Calculations on Ni2Sc2O7 [Fd-3m] (ion: Cu, by: interstitial, directions: 1) with r2SCAN (on a learned potential's structures, which DFT didn't relax again where its forces were small, with any size correction from that potential's own relaxations) yield a Cu interstitial migration barrier of 2.20 eV.